First-principles data

Crystal; Case; Functional; Remark; Result
amorphous In-Ga-Zn oxide (In:Ga:Zn = 1:3:2); Ga atom (bonded to 4 O at 1.81 to 1.92 Å) (the higher in coupling of 2 such), defect-free, quenched sample 5; LAK on r²SCAN geometries; "such values missed their lab check; a learned potential made the glass"; gallium-71 quadrupolar coupling C_Q 19.8 MHz
InGaZnO₄ in a low-density amorphous state at 5.53 g/cm³; Ga atom (bonded to 4 O at 1.78 to 1.90 Å), defect-free, melt-quenched sample 5; HSE06 on r²SCAN geometries; "such values missed their lab check; a learned potential made the glass"; gallium-71 quadrupolar coupling C_Q 18.9 MHz
amorphous In-Ga-Zn-O (In:Ga:Zn = 1:2:1); Ga atom (bonded to 4 O at 1.82 to 1.86 Å), defect-free, melt-quenched sample 2; r²SCAN; "such values missed their lab check; a learned potential made the glass"; "gallium-71 quadrupolar coupling C_Q -15.1 MHz; electric field gradient asymmetry parameter 0.37"
amorphous InGaO_x (In/Ga = 2/1); "Ga atom (bonded to 4 O; to 5 O without the defect; 2.49 Å from the defect) at an O vacancy (charge 0; the missing O was bonded to 1 In and 2 Ga; nearest metals In at 1.7 Å, Ga at 1.8 Å, Ga at 2.5 Å, Ga at 3.3 Å and In at 3.4 Å)"; r²SCAN; "such values missed their lab check; a learned potential made the glass; includes a lasting rearrangement of the glass"; "gallium-71 quadrupolar coupling C_Q 21.5 MHz; electric field gradient asymmetry parameter 0.66"
amorphous In-Ga-Zn-O (In:Ga:Zn = 3:1:2); "Ga atom (bonded to 4 O; 2.71 Å from the defect) at interstitial H (charge -1; as a hydroxyl; nearest metals In at 2.6 Å, In at 2.6 Å, Ga at 2.7 Å, Zn at 2.8 Å and In at 3.1 Å)"; HSE06 on r²SCAN geometries; "such values missed their lab check; a learned potential made the glass; it may ionize in a larger cell; metals trap two of the electrons, and in HSE06 such forms are almost never as stable as charge +1"; gallium-71 quadrupolar coupling C_Q -8.1 MHz
Ga₂O₃ (amorphous); Ga atom (bonded to 4 O at 1.84 to 1.93 Å), defect-free, melt-quenched sample 4; HSE06 on r²SCAN geometries; "such values missed their lab check; a learned potential made the glass"; gallium-71 quadrupolar coupling C_Q -18.4 MHz
amorphous In-Ga-Zn oxide (In:Ga:Zn = 1:1:2); "Ga atom (neighbours O at 1.77, 1.78 and 1.83 Å; nearest metal Ga at 2.90 Å; 2.96 Å from the defect) at an O vacancy (charge +2; the missing O was bonded to 1 In, 1 Ga and 2 Zn; nearest metals Zn at 2.4 Å, In at 2.5 Å, Zn at 2.7 Å, Zn at 2.9 Å and Ga at 3.0 Å)"; LAK on r²SCAN geometries; "such values missed their lab check; a learned potential made the glass; includes a lasting rearrangement of the glass"; "gallium-71 quadrupolar coupling C_Q 62.0 MHz; electric field gradient asymmetry parameter 0.28"
amorphous In-Ga-Zn-O (In:Ga:Zn = 2:1:1); "Ga atom (bonded to 5 O; 3.33 Å from the defect) at interstitial H (charge -1; as a hydroxyl; nearest metals Zn at 2.5 Å, Zn at 2.6 Å, In at 2.6 Å, In at 2.8 Å and Ga at 2.8 Å)"; HSE06 on r²SCAN geometries; "such values missed their lab check; a learned potential made the glass; metals trap two of the electrons, and in HSE06 such forms are almost never as stable as charge +1; includes a lasting rearrangement of the glass"; gallium-71 quadrupolar coupling C_Q 14.5 MHz
amorphous In-Ga-Zn-O (In:Ga:Zn = 5:1:3); "Ga atom (bonded to 4 O; 3.72 Å from the defect) at an O vacancy (charge 0; the missing O was bonded to 2 In, 1 Ga and 1 Zn; nearest metals Ga at 1.7 Å, Zn at 1.7 Å, In at 2.5 Å, In at 3.0 Å and Ga at 3.5 Å)"; HSE06 on r²SCAN geometries; "such values missed their lab check; a learned potential made the glass"; gallium-71 quadrupolar coupling C_Q 10.8 MHz
amorphous InGaO_x (In/Ga = 1/5); "Ga atom (neighbours O at 1.89, 1.90, 1.93 and 2.20 Å; H at 1.55 Å; nearest metal Ga at 2.69 Å; 1.55 Å from the defect) at an O vacancy holding one H (charge -1; as H on metal; the missing O was bonded to 3 Ga; nearest metals Ga at 2.1 Å, Ga at 2.2 Å, Ga at 2.3 Å, Ga at 3.1 Å and Ga at 3.7 Å)"; HSE06 on r²SCAN geometries; "such values missed their lab check; a learned potential made the glass; metals trap two of the electrons, and in HSE06 such forms are almost never as stable as charge +1; includes a lasting rearrangement of the glass"; "gallium-71 quadrupolar coupling C_Q -31.4 MHz; electric field gradient asymmetry parameter 0.51"
amorphous GaZnO_x (Ga/Zn = 1/5); "Ga atom (neighbours O at 1.83, 1.83, 1.99 and 2.21 Å; H at 1.60 Å; nearest metal Zn at 2.91 Å; 1.6 Å from the defect) at an O vacancy holding one H (charge -1; as H on metal; the missing O was bonded to 2 Ga and 1 Zn; nearest metals Ga at 1.7 Å, Zn at 1.8 Å, Ga at 2.5 Å, Zn at 3.1 Å and Zn at 3.3 Å)"; LAK on r²SCAN geometries; "such values missed their lab check; a learned potential made the glass; metals trap two of the electrons, and in HSE06 such forms are almost never as stable as charge +1"; "gallium-71 quadrupolar coupling C_Q 22.6 MHz; electric field gradient asymmetry parameter 0.22"
amorphous InGaO_x (In/Ga = 1/1); "Ga atom (bonded to 4 O; 2.99 Å from the defect) at an O vacancy holding one H (charge +1; as H on metal; the missing O was bonded to 3 In and 1 Ga; nearest metals Ga at 1.8 Å, In at 2.3 Å, In at 2.4 Å, Ga at 3.2 Å and In at 3.3 Å)"; LAK on r²SCAN geometries; "such values missed their lab check; a learned potential made the glass"; gallium-71 quadrupolar coupling C_Q 9.9 MHz